DFT results

Ta5Rh (No. 65) by PET-MAD-S 1.6 (machine-learned potential) -> bulk elastic modulus 171 GPa